At the r2SCAN level, Pt2RhCo2 (I4/mmm, No. 139) shows a density of 15.00 g/cm³, an energy above competing phases of 42 meV/atom, a cohesive energy of 5.32 eV/atom and a states at Fermi level of 0.72 per eV per atom.

According to r2SCAN, Os3ReB (P6_3mc, No. 186) has a formation energy of -0.10 eV/atom.

According to PBE, Ir3UB2 (P6/mmm, No. 191) has a magnetic moment of 0.35 μB/atom.

At the PBE level, V2MoN3 (P63/mmc) shows a shear modulus of 261.3 GPa and a Young's modulus of 624 GPa.

At the HSEsol level, LuCsSiS4 (P2_1/c, No. 14) shows a computed least direct gap of 3.97 eV, a density of 4.29 g/cm³ and an energy above competing phases of -32 meV/atom.

At the r2SCAN+U level, V2O3F (Imma) shows a density of 4.45 g/cm³ and an energy above competing phases of -2 meV/atom. Measurements on V2O3F (rutile, P42/mnm) find a density of 4.57 g/cm³ (X-ray density, X-ray cell).

According to r2SCAN, NpPt2Si2 (P4/nmm) has a density of 12.94 g/cm³, an energy above competing phases of -49 meV/atom, a cohesive energy of 6.03 eV/atom and a states at Fermi level of 0.62 per eV per atom.

At the r2SCAN level, AgCuF6 (P312) shows a formation energy of -1.40 eV/atom.